AgScSTe (P1), on the lattice of AgInSTe by HSE06 → computed electronic band gap 1.99 eV
VSSe, sheet, on the lattice of TiSSe by RPBE (remark: doubtful) → vacuum work function 5.35 eV